DFT results

We ran PBE+rVV10L on hexagonal GST-147 (No. 164) (remark: doubtful: it includes the strain energy of another functional's geometry) and found that its formation enthalpy is -0.11 eV per atom. In experiments on it, the formation enthalpy is -135.32 kJ/mol, or -0.11687 eV/atom (layered tetradymite-like, 298 K, silver-saturated, extrapolated from 455-505 K, EMF of galvanic cells).